beta-Ga2O3 (C2/m), P on O's site, on the O site with 4 Ga neighbours at a mean 2.01 Å, net spin 0 μB at charge +5 and 1 μB at charge +4 | HISS (remark: it has rearranged away from the named sites; the same atoms are lower as another defect; one charge is never the lowest (negative U); an unsure charge correction; such values missed their lab check) | relaxation energy in charge state +5, from the equilibrium geometry of charge state +4: 2.57 eV | dimensionless Huang–Rhys coupling constant S for the defect relaxing in charge state +5 from its charge +4 geometry: 40 | effective vibrational quantum ħΩ at charge +5 along the generalized coordinate Q between charge states +5 and +4: 63 meV | effective vibrational quantum ħΩ at charge +4 along the generalized coordinate Q between charge states +5 and +4: 37 meV
anatase TiO<sub>2</sub>, Mn<sub>Ti</sub>, spin magnetic moments of 2 and 3 μB in charge states +1 and 0, respectively | r2SCAN (remark: the same atoms are lower as another defect; the spin is unsure; may be a broken-symmetry spin state; from an extrapolated curve; such values missed their lab check) | relaxation energy in charge state +1, from the equilibrium geometry of charge state 0: 0.70 eV | dimensionless Huang–Rhys coupling constant S for the defect relaxing in charge state +1 from its charge 0 geometry: 16
rutile SnO<sub>2</sub> (P4<sub>2</sub>/mnm), Sc<sub>Sn</sub>, spin magnetic moments of 2 and 1 μB in charge states +1 and 0, respectively | DD-r2SCAN (remark: from an extrapolated curve; such values missed their lab check) | relaxation energy in charge state +1, from the equilibrium geometry of charge state 0: 1.27 eV | dimensionless Huang–Rhys coupling constant S for the defect relaxing in charge state +1 from its charge 0 geometry: 39
GaAs, Ir<sub>Ga</sub>, spin magnetic moments of 2 and 3 μB in charge states 0 and -1, respectively | r2SCAN (remark: the spin is unsure; such values missed their lab check) | relaxation energy in charge state 0, from the equilibrium geometry of charge state -1: 0.11 eV | dimensionless Huang–Rhys coupling constant S for the defect relaxing in charge state 0 from its charge -1 geometry: 7.9 | effective vibrational quantum ħΩ at charge 0 along the generalized coordinate Q between charge states 0 and -1: 13 meV | relaxation energy in charge state -1, from the equilibrium geometry of charge state 0: 0.12 eV | dimensionless Huang–Rhys coupling constant S for the defect relaxing in charge state -1 from its charge 0 geometry: 8.1 | effective vibrational quantum ħΩ at charge -1 along the generalized coordinate Q between charge states 0 and -1: 14 meV
GaN, (P<sub>N</sub>–F<sub>i</sub>) defect complex, spin magnetic moments of 0 and 1 μB in charge states +1 and 0, respectively | HISS (remark: one charge is never the lowest (negative U); such values missed their lab check) | relaxation energy in charge state +1, from the equilibrium geometry of charge state 0: 1.93 eV | relaxation energy in charge state 0, from the equilibrium geometry of charge state +1: 2.20 eV
AlN, S<sub>N</sub>, spin magnetic moments of 0 and 1 μB in charge states +1 and 0, respectively | DD-r2SCAN (remark: such values missed their lab check) | relaxation energy in charge state +1, from the equilibrium geometry of charge state 0: 1.51 eV | dimensionless Huang–Rhys coupling constant S for the defect relaxing in charge state +1 from its charge 0 geometry: 25 | effective vibrational quantum ħΩ at charge +1 along the generalized coordinate Q between charge states +1 and 0: 55 meV | effective vibrational quantum ħΩ at charge 0 along the generalized coordinate Q between charge states +1 and 0: 57 meV | emission FWHM at 0 K for hole capture in charge state 0: 0.72 eV
4H-SiC (P63mc), N on C's site next to O on C's site, on the hexagonal site of C and the hexagonal site of C, net spin 1 μB at charge +2 and 0 μB at charge +1, in a metastable form at charge +1 | HSE06 (remark: the pair isn't bound at some charges; such values missed their lab check) | relaxation energy in charge state +2, from the equilibrium geometry of charge state +1: 1.10 eV | dimensionless Huang–Rhys coupling constant S for the defect relaxing in charge state +2 from its charge +1 geometry: 27 | effective vibrational quantum ħΩ at charge +2 along the generalized coordinate Q between charge states +2 and +1: 38 meV | relaxation energy in charge state +1, from the equilibrium geometry of charge state +2: 0.61 eV | dimensionless Huang–Rhys coupling constant S for the defect relaxing in charge state +1 from its charge +2 geometry: 15 | effective vibrational quantum ħΩ at charge +1 along the generalized coordinate Q between charge states +2 and +1: 36 meV
zinc-blende GaP (F-43m), Hg on Ga's site, net spin 1 μB at charge 0 and 0 μB at charge -1 | HISS (remark: from an extrapolated curve; such values missed their lab check) | relaxation energy in charge state 0, from the equilibrium geometry of charge state -1: 0.11 eV | dimensionless Huang–Rhys coupling constant S for the defect relaxing in charge state 0 from its charge -1 geometry: 7.6